{"compound": "InPtRhMg", "space_group": "F-43m", "method": "r²SCAN", "density of states at the Fermi energy [per eV per atom]": 0.62}